Simulation summary

We ran DFT-HSE06 on a Cu_i center in polar orthorhombic ZrO2 (remark: a lower state may be missing; the carriers may be the host's own; this method missed its lab check on levels) and found that its zero phonon line (electron capture at charge +2) is 3.37 eV, its relaxation energy (electron capture at charge +2) is 1.26 eV, its mean phonon energy (electron capture at charge +2) is 69 meV, its lower bound on the Huang Rhys factor (electron capture at charge +2) is 18.4, its classical barrier to nonradiative capture (electron capture at charge +2) is 0.88 eV and its emission peak if radiative (electron capture at charge +2) is 2.11 eV.